At the HSE06 level, NbCu2Au15In2 (space group Pm) shows a V/N of 17.4 Å³/atom.